DFT results

Si(100)-(2×1), with one F on each dimer atom, one impact of a neutral 25 eV Cl atom, incident along the normal, aimed at a point 0.1 Å from the highest Si atom, on a line that passes 0.59 Å from F 1.5 Å above the top and 0.10 Å from Si at the top, slab at 0 K by r²SCAN molecular dynamics (remark: one trajectory, not a mean) -> maximum depth d_max of Cl below the topmost host atom (negative above it) 0.42 Å, smallest projectile–F internuclear distance during the collision 1.35 Å, smallest projectile–Si internuclear distance during the collision 1.83 Å, highest single-atom silicon recoil energy in the target 8.37 eV, highest single-atom fluorine recoil energy in the target 14.74 eV